{"compound": "amorphous ternary oxide containing indium and zinc in a mole ratio of 1 to 1", "system": "O atom (bonded to 4 In at 2.16 to 2.22 Å), defect-free, melt-quenched sample 1", "method": "r2SCAN", "remark": "such values missed their lab check; a learned potential made the glass", "quadrupole coupling C_Q of ¹⁷O [MHz]": -0.88, "field-gradient asymmetry η": 0.85}
{"compound": "amorphous indium gallium zinc oxide with an atomic ratio of In:Ga:Zn = 10:1:1", "system": "O atom (bonded to 3 In and 1 Ga at 1.86 to 2.32 Å), defect-free, melt-quenched sample 1", "method": "r2SCAN", "remark": "such values missed their lab check; a learned potential made the glass", "quadrupole coupling C_Q of ¹⁷O [MHz]": -2.57, "field-gradient asymmetry η": 0.60}
{"compound": "amorphous indium gallium zinc oxide with an atomic ratio of In:Ga:Zn = 1:4:1", "system": "O atom (bonded to 2 Ga and 1 Zn; 3.42 Å from the defect) at an O vacancy (charge 0; the missing O was bonded to 3 Ga; nearest metals Ga at 1.6 Å, Ga at 1.7 Å, Ga at 2.4 Å, Ga at 2.8 Å and Ga at 3.2 Å)", "method": "HSE06 on r²SCAN geometries", "remark": "such values missed their lab check; a learned potential made the glass", "quadrupole coupling C_Q of ¹⁷O [MHz]": 5.29}
{"compound": "a-InGaZnO4 (cooling rate 270 K/ps)", "system": "O atom (bonded to 1 In and 3 Zn; 2.86 Å from the defect) at an O vacancy holding one H (charge +1; as H on metal; the missing O was bonded to 2 In and 2 Zn; nearest metals Zn at 2.0 Å, Zn at 2.0 Å, In at 2.1 Å, Zn at 3.2 Å and Ga at 3.3 Å)", "method": "r2SCAN", "remark": "such values missed their lab check; a learned potential made the glass; includes a lasting rearrangement of the glass", "quadrupole coupling C_Q of ¹⁷O [MHz]": -3.75, "field-gradient asymmetry η": 0.85}
{"compound": "amorphous In-Ga-Zn oxide (In:Ga:Zn = 4:2:3)", "system": "O atom (bonded to 2 In and 2 Zn; 2.79 Å from the defect) at an O vacancy (charge 0; the missing O was bonded to 2 In and 2 Zn; nearest metals In at 1.7 Å, In at 2.2 Å, Zn at 2.2 Å, Zn at 2.6 Å and In at 3.4 Å)", "method": "HSE06 on r²SCAN geometries", "remark": "such values missed their lab check; a learned potential made the glass", "quadrupole coupling C_Q of ¹⁷O [MHz]": 3.34}
{"compound": "amorphous indium gallium zinc oxide with an atomic ratio of In:Ga:Zn = 2:1:1", "system": "O atom (bonded to 2 In and 1 Ga; 2.59 Å from the defect) at an O vacancy (charge +2; the missing O was bonded to 2 In and 2 Zn; nearest metals Zn at 2.2 Å, Zn at 2.4 Å, In at 2.5 Å, In at 2.7 Å and Ga at 2.9 Å)", "method": "r2SCAN", "remark": "such values missed their lab check; a learned potential made the glass; includes a lasting rearrangement of the glass", "quadrupole coupling C_Q of ¹⁷O [MHz]": 4.49, "field-gradient asymmetry η": 0.17}
{"compound": "amorphous In-Ga-Zn oxide (In:Ga:Zn = 3:1:2)", "system": "O atom (bonded to 2 Ga and 1 Zn at 1.84 to 2.02 Å), defect-free, quenched sample 6", "method": "LAK on r²SCAN geometries", "remark": "such values missed their lab check; a learned potential made the glass", "quadrupole coupling C_Q of ¹⁷O [MHz]": -2.88}
{"compound": "amorphous indium gallium zinc oxide with an atomic ratio of In:Ga:Zn = 5:1:3", "system": "O atom (bonded to 2 In and 1 Zn; to 2 In, 1 Ga and 1 Zn without the defect; 3.64 Å from the defect) at interstitial H (charge +1; as a hydroxyl; nearest metals In at 2.5 Å, In at 2.7 Å, Zn at 2.8 Å, In at 2.9 Å and In at 3.0 Å)", "method": "HSE06 on r²SCAN geometries", "remark": "such values missed their lab check; a learned potential made the glass", "quadrupole coupling C_Q of ¹⁷O [MHz]": 3.27}